Calculated properties

DFT (LDA) predicts that Li2TaSbO6 (space group R3) has a computed band gap E_g of 3.07 eV.

DFT (LDA) gives yttrium tantalate (YTaO₄) (space group Cmmm) a computed band gap E_g of 2.65 eV. Experiment gives YTaO4 (phase not stated) an optical gap of 5.0 eV (luminescence excitation spectrum).

mBJ predicts that ZrHfPtSe₆ (space group R3) has a computed band gap E_g of 0.99 eV.

DFT (LDA) gives Sb₄S₃Te₃ (space group C2/m) (ε_[001] = -2.4%, uniaxial) a computed band gap E_g of 0.00 eV.